Calculated properties

| compound | symmetry | system | functional | remark | result |
|---|---|---|---|---|---|
| amorphous indium gallium zinc oxide with an atomic ratio of In:Ga:Zn = 10:1:1 | - | O atom (neighbours In at 2.12 Å (which has 5 O), In at 2.13 Å (6 O), In at 2.22 Å (4 O), In at 2.52 Å (6 O); 3.56 Å from the defect) at an O vacancy holding one H (charge -1; as H on metal; the missing O was bonded to 3 In; nearest metals In at 1.8 Å, In at 2.2 Å, In at 2.2 Å, In at 2.9 Å and In at 3.6 Å) | LAK ΔSCF on r²SCAN geometries | not checked against measurements; a learned potential made the glass; it may ionize in a larger cell; metals trap two of the electrons, and in HSE06 such forms are almost never as stable as charge +1; without the cell's charged background, about 0.2 eV higher per unit of positive charge | oxygen 1s core-level binding energy minus its mean value in the film without defects -0.69 eV |
| beta-Ga2O3 | C2/m | In on Ga's site next to Sn on Ga's site, charge +1, on the Ga site with 6 O at 1.94 to 2.07 Å, atom: O with 2 Ga at 1.89 to 2.12 Å, 1 Sn at 2.10 Å and 1 In at 2.19 Å, 2.1 Å from the defect | HSE06 ΔSCF on r²SCAN geometries | such values missed their lab check | ΔEB(O 1s) relative to the same site in the perfect lattice 0.65 eV; O 1s binding energy minus its site-averaged value in the defect-free lattice 0.75 eV |
| a-Al2O3/a-InGaZn4O7 stack | - | O atom (bonded to 1 H at 0.98 Å and 2 Al at 1.80 to 1.86 Å; bonded to the added H; 3.1 Å into the amorphous Al2O3 from the interface) at an O vacancy with added H (charge +3; 3.7 Å into the amorphous Al2O3 from the interface) in a stack | r²SCAN ΔSCF on HSE06 geometries | atoms' shifts narrowly missed their lab check; one small model of the interface; includes a wider rearrangement of the stack; atoms move off their sites; the passivant doesn't stay bonded at the defect; a lower structure may be missing | O 1s binding energy shift relative to the average inside the defect-free amorphous Al2O3 2.72 eV |
| amorphous indium gallium zinc oxide with an atomic ratio of In:Ga:Zn = 1:4:1 | - | O atom (of a hydroxyl; neighbours Ga at 2.08 Å (which has 5 O), Ga at 2.12 Å (5 O), In at 2.28 Å (3 O); H at 0.974 Å; 0.97 Å from the defect) at interstitial H (charge -1; as a hydroxyl; nearest metals Ga at 2.4 Å, Ga at 2.5 Å, In at 2.5 Å, Ga at 3.3 Å and Ga at 3.5 Å) | HSE06 ΔSCF on r²SCAN geometries | a learned potential made the glass; the structure isn't a minimum in HSE06; metals trap two of the electrons, and in HSE06 such forms are almost never as stable as charge +1; includes a lasting rearrangement of the glass; without the cell's charged background, about 0.2 eV higher per unit of positive charge | oxygen 1s core-level binding energy minus its mean value in the film without defects 1.33 eV |